Simulation summary

crystal & space group & case & functional & remark & result \\
\hline
w-aluminum nitride & - & pair made of a lithium dopant on an aluminum site and an oxygen dopant on a nitrogen site (LiAl–ON), charge 0, spin 1/2, about Cs symmetry, nucleus: N with 4 Al at 1.88 to 1.89 Å, 2.9 Å from the atom with the most spin & r2SCAN on HSE06 geometries & in a test radical the isotropic part was over 25% off the all-electron value & isotropic ¹⁴N hfcc 3.96 MHz; ¹⁴N anisotropic hyperfine constant b (A∥ = a + 2b) 2.64 MHz \\
a-InGaO (In:Ga = 1:1) & - & Ga atom (neighbours O at 1.85, 1.91 and 1.93 Å; H at 1.57 Å; nearest metal Ga at 3.00 Å; 1.57 Å from the defect) at an O vacancy holding one H (charge +1; as H on metal; the missing O was bonded to 1 In and 2 Ga; nearest metals Ga at 1.9 Å, In at 2.3 Å, Ga at 2.8 Å, In at 3.5 Å and In at 3.6 Å) & r2SCAN ΔSCF & not checked against measurements; a learned potential made the glass; without the cell's charged background, about 0.2 eV higher per unit of positive charge & Ga 2p binding energy relative to the average for gallium in the defect-free film -0.25 eV \\
amorphous oxide with a metal composition of In:Ga:Zn = 2:1:2 & - & O atom (bonded to 1 In, 1 Ga and 1 Zn; 3.60 Å from the defect) at an O vacancy with one H 3.2 Å away (charge -1; as H on metal; the missing O was bonded to 1 In, 1 Ga and 2 Zn; the metals nearest to the vacant site are Ga at 1.5 Å, In at 1.9 Å, Zn at 2.2 Å, In at 3.0 Å and In at 3.6 Å) & HSE06 on r2SCAN geometries & such values missed their lab check; a learned potential made the glass; metals trap two of the electrons, and in HSE06 such forms are almost never as stable as charge +1 & ¹⁷O NMR quadrupolar coupling parameter C_Q 4.99 MHz \\
cubic tungsten (W) & Im-3m & random distribution of Pd on the W sublattice, concentration of 12.0 per 100 host sites & PBEsol & - & typical Pd–Pd NN distance 3.00 Å; typical shortest Pd–W distance for each Pd atom 2.70 Å; typical W–W NN distance 2.67 Å \\
Ag substituting for Al at the Σ5 (310)[001] symmetric tilt grain boundary in RhAl with the CsCl structure & - & one segregated atom for every 0.84 nm² of boundary & RPBE & not checked against measurements & effect of solute on work of separation, per solute atom, Rice-Wang (positive = cohesion-enhancing, negative = embrittling), without solute rearrangement to other surface sites -0.03 eV \\
interstitial Ru in amorphous MgAl$_2$O$_4$ & - & defect charge 0, ensemble average over cells & r2SCAN & not checked against measurements; a learned potential made the glass; an electronic state is unsure & E$_m$ for migration 10 Å away from the lowest-energy site 3.08 eV \\
alpha-Al2O3 & R-3c & Ca on Al's site next to F on O's site, charge +2, spin 1, about C1 symmetry, nucleus: Al with 6 O at 1.80 to 2.13 Å, 6.47 Å from the atom with the most spin & r2SCAN on HSE06 geometries & - & ²⁷Al quadrupolar coupling constant -6.61 MHz; N↑ − N↓ in the atom's Voronoi cell -0.005 electrons \\
m-hafnium oxide & - & pair made of a niobium dopant on a hafnium site and a sulfur dopant on an oxygen site (NbHf–SO), charge 0, spin 1/2, on the O site with 3 Hf at a mean 2.08 Å, about C1 symmetry, nucleus: Hf with 7 O at 2.04 to 2.25 Å, 3.35 Å from the atom with the most spin & DD-PBE0 on HSE06 geometries & hardly checked against measurements for such a metal; the isotropic part lacks core polarization & ¹⁷⁷Hf isotropic hyperfine parameter a$_{iso}$ 15.9 MHz; ¹⁷⁷Hf dipolar HFC A$_{dip}$ (A∥ = A$_{iso}$ + 2A_dip) -0.36 MHz \\
gaseous MoO(acac)2 & - & name: bis(acetylacetonato)oxomolybdenum & binary-encounter-Bethe (BEB) theory on G0W0 levels//ωB97X-D3(BJ) & not checked against measurements & total electron-impact ionization cross section at 50 eV 36.8 Å²; total electron-impact ionization cross section at 70 eV 39.5 Å²; total electron-impact ionization cross section at 100 eV 39.0 Å²; total electron-impact ionization cross section at 200 eV 31.7 Å²; total electron-impact ionization cross section at 500 eV 19.0 Å²; total electron-impact ionization cross section at 1000 eV 11.6 Å² \\
IrF$_6$ adsorbate on the IrAl(110) slab with mixed Al–Ir termination and a pre-existing adlayer of 3.9 C$_2$H$_5$ units per nm² & - & surface cell area 1.02 nm² & optB88-vdW//rev-vdW-DF2 & the same calculation in rev-vdW-DF2 missed its lab check on clean surfaces & adsorption energy (negative values indicate binding) -5.10 eV \\
wurtzite gallium nitride & P6$_3$mc & pair made of a germanium dopant on a gallium site and a manganese dopant on a gallium site (GeGa–MnGa), charge 0, spin 5/2, about C1 symmetry, nucleus: Ga with 4 N at 1.89 to 2.01 Å, 3.18 Å from the atom with the most spin & HSE06 & the isotropic part lacks core polarization & ⁶⁹Ga principal hyperfine coupling constant (smallest in magnitude) 8.56 MHz; intermediate-magnitude principal value of the ⁶⁹Ga hyperfine tensor 9.39 MHz; gallium-69 hyperfine parameter along the principal axis of strongest coupling 10.7 MHz \\
reaction cyclo[CH2CH2CH2CHCHCH]* → chd* + H* on Si/Ti-terminated Ti5Si3(0001) & - & chd: 1,3-cyclohexadiene & r2SCAN+rVV10//rev-vdW-DF2 & the same calculation in rev-vdW-DF2 missed its lab check; run without spin, with rev-vdW-DF2's change with spin added; the program warned about an electronic state & forward barrier E$_a$,fwd, referenced to the adsorbed reactant 0.66 eV \\
amorphous oxide with a metal composition of In:Ga:Zn = 1:3:6 & - & O atom (bonded to 2 Ga and 2 Zn; 2.90 Å from the defect) at interstitial H (charge -1; as H on metal; nearest metals Zn at 1.6 Å, In at 2.2 Å, Zn at 2.6 Å, Ga at 2.7 Å and Ga at 3.1 Å) & r2SCAN & not checked against measurements; a learned potential made the glass; usually not the lowest form at this charge; includes a lasting rearrangement of the glass; without the cell's charged background, about 0.2 eV higher per unit of positive charge; with the core hole its sign may differ & O 1s BE shift (initial state only) vs. mean O BE of the defect-free film 0.55 eV; ΔE$_B$(O 1s, initial state) with respect to the same site in the defect-free cell 0.06 eV \\
amorphous In-Zn oxide (In:Zn = 1:1) & - & O atom (bonded to 4 Zn at 1.90 to 2.36 Å), defect-free, quenched sample 5 & LAK on r2SCAN geometries & such values missed their lab check; a learned potential made the glass & ¹⁷O NMR quadrupolar coupling parameter C_Q 2.31 MHz \\
gaseous In(NMe2) & - & name: (dimethylamido)indium & binary-encounter-Bethe (BEB) theory on G0W0 levels//ωB97X-D3(BJ) & not checked against measurements & Maxwellian-averaged ionization rate coefficient at an electron temperature of 2 eV 9.1e-16 m³/s; Maxwellian-averaged ionization rate coefficient at an electron temperature of 3 eV 5.1e-15 m³/s; Maxwellian-averaged ionization rate coefficient at an electron temperature of 5 eV 2.5e-14 m³/s; Maxwellian-averaged ionization rate coefficient at an electron temperature of 10 eV 1.1e-13 m³/s \\
monoclinic zirconia & P2$_1$/c & technetium dopant on a zirconium site (TcZr), total magnetization (μB): 2 for q = +1, 3 for q = 0 & DD-r2SCAN & such values missed their lab check & energy released on relaxing charge state +1 from the equilibrium geometry of charge state 0 to its own 1.31 eV; Huang-Rhys parameter for charge state +1, from the relaxed geometry of charge state 0 31; effective phonon energy ħΩ in charge state +1, along the +1/0 configuration coordinate 37 meV; energy released on relaxing charge state 0 from the equilibrium geometry of charge state +1 to its own 1.62 eV; Huang-Rhys parameter for charge state 0, from the relaxed geometry of charge state +1 51; effective phonon energy ħΩ in charge state 0, along the +1/0 configuration coordinate 28 meV \\